Calculated properties

According to DFT-PBE, Mg4MnO5 (R-3m) (-0.8% uniaxial strain along [0001]) has a net magnetic moment μ of 0.50 μB per atom.
According to AM05, an atomically thin sheet of Hf1 Mo1 Se2 Te2 has a net magnetic moment μ of 0.00 μB per atom.
According to DFT-PBE, orthorhombic Mn-Co-Pt-Pd compound MnCoPtPd (Pmmm, no. 47) has a net magnetic moment μ of 1.39 μB per atom.
At the optB86b-vdW level, Re3VS5Se3 (P3m1) shows a net magnetic moment μ of 0.00 μB per atom.
According to DFT-PBE, hexagonal Fe-Mo compound Fe2Mo (P63/mmc, no. 194) (remark: doubtful) has a net magnetic moment μ of 0.39 μB per atom.
At the optB88-vdW level, trigonal Ba1 Bi1 Mn2 Sb1 (P3m1, no. 156) (using the CaMn2SbBi cell parameters) shows a net magnetic moment μ of 0.00 μB per atom.
At the DFT-r2SCAN level, half-Heusler ErNiSb (F-43m, no. 216) ((001) in-plane biaxial strain of -2.25%, no out-of-plane cell relaxation) shows a net magnetic moment μ of 1.00 μB per atom.
According to DFT-PBEsol, CaRuO3 (I4/mcm) has a net magnetic moment μ of 0.33 μB per atom.
According to DFT-PBE, cubic Ca1 Cr1 Nb1 O6 Pb1 (F-43m, no. 216) (using the SrPbCrNbO6 cell parameters) has a net magnetic moment μ of 0.30 μB per atom.
At the DFT-PBE level, tetragonal europium nickel gallium silicide EuNi2GaSi (I4mm, no. 107) shows a net magnetic moment μ of 1.39 μB per atom.
According to DFT-r2SCAN, rhombohedral ordered FeHf0.5Ti0.5O3 (R3, no. 146) (under 4.5 GPa) has a net magnetic moment μ of 0.42 μB per atom.
According to DFT-r2SCAN, orthorhombic potassium bismuth vanadium oxide KBiV2O7 (Pmc21, no. 26) has a net magnetic moment μ of 0.00 μB per atom.
At the LDA+U level, cubic cobalt cadmium chromium oxide CoCdCr4O8 (F-43m, no. 216) (using the CoZnCr4O8 cell parameters) shows a net magnetic moment μ of 1.07 μB per atom.
According to PBE+U, tetragonal magnesium iron cobalt oxide MgFeCo4O8 (I-4m2, no. 119) has a net magnetic moment μ of 0.29 μB per atom.
At the WC level, orthorhombic titanium tantalum vanadium oxide Ti2TaVO8 (Pmm2, no. 25) (+4.5% shear deformation between [100] and [001]) shows a net magnetic moment μ of 0.13 μB per atom.
According to DFT (LDA), tetragonal Co-Al-Fe compound Co4Al3Fe (P4/mmm, no. 123) (biaxially strained by +2% in the (100) plane) has a net magnetic moment μ of 0.66 μB per atom.